DFT results

With DFT-LDA, we obtain for ordered ZrSe0.5S0.5 in Imma, #74 (remark: doubtful: it includes the strain energy of another functional's geometry) an energy of mixing from ZrS and ZrSe in the P4/nmm structure of 27.36 meV/atom.
With DFT (PBEsol), we obtain for the point defect Sn_Fe in FeAl (iron monoaluminide) in Pm-3m, #221 (substituted fraction x = 1/16) a density of states within about 0.4 eV of the Fermi level of 1.019 states/eV per atom, a spin polarisation near the Fermi level of -47.59 %, a net spin moment of the cell of 7.62 μB and a largest spin moment on one atom of 1.167 μB.